Simulation summary

crystal & symmetry & functional & result \\
\hline
CrTiAsO$_{6}$ & P$\bar{3}$1c & r2SCAN+U & distance to the next valence band of its spin 0.00 eV \\
CmCd$_{3}$P$_{3}$ & P6$_{3}$/mmc & r2SCAN & distance to the next valence band of its spin 0.00 eV \\
KMgNpCl$_{6}$ & P$\bar{3}$1c & r2SCAN+rVV10 & distance to the next valence band of its spin 0.00 eV; distance to the valence top of the other spin 2.74 eV \\
CrVO4-type titanium(III) phosphate & - & r2SCAN+U & distance to the next valence band of its spin 2.26 eV \\